bilayer of GaSe-type GaInS2 (S-Ga-In-S from the bottom) on SnSe2 with its upper layer shifted 1/6 of the cell's long diagonal from AbC CbbC stacking, A/B/C positions listed from the lowest plane, anions capitalized, commensurate cell from straining to a common lattice, AbC AccA is at 1/3; r²SCAN+rVV10 (remark: not checked against measurements); energy relative to AbC AccA stacking 44.19 meV per unit cell; interlayer spacing between the facing atomic planes 3.543 Å; electrostatic potential step (vacuum above minus below) -302.7 mV
bilayer of GaSe-type Ga2SeTe (Te-Ga-Ga-Se from the bottom) on ZrSe2 midway between AbC AccA and AbC BaaB stacking, sites labeled bottom to top, uppercase for anions and lowercase for cations, strained to the same lattice parameter; optB86b-vdW (remark: not checked against measurements; rough, as the gap is nearly or fully closed; sensitive to the choice of valence shells); energy relative to AbC AccA stacking 26.78 meV per unit cell; interlayer spacing between the facing atomic planes 3.349 Å
antiparallel bilayer of GaSe-type AlS on HfS2 with its upper layer shifted 1/6 of the cell's long diagonal from AbC CbbC stacking, A/B/C positions listed from the lowest plane, anions capitalized, commensurate cell from straining to a common lattice, AbC AccA is at 1/3; r²SCAN+rVV10 (remark: not checked against measurements); energy relative to AbC AccA stacking 39.66 meV per unit cell; interlayer spacing between the facing atomic planes 3.467 Å; electrostatic potential step (vacuum above minus below) 98.2 mV